DFT results

r2SCAN gives (V_O + H) near the interface of amorphous SiO<sub>2</sub> with overlying monoclinic HfO<sub>2</sub>(001) (d = 0.7 Å from interface 1 into m-HfO<sub>2</sub>) (remark: one site in one model; a metastable level in HSE06; the passivant doesn't stay bonded at the defect; a nearby site is lower; a lower state of another sort isn't counted; includes a wider rearrangement of the stack; its depth differs with its charge; the same calculation in HSE06 missed its lab check) an E(+3/+2) − E<sub>v</sub>, m-HfO<sub>2</sub> of 4.37 eV.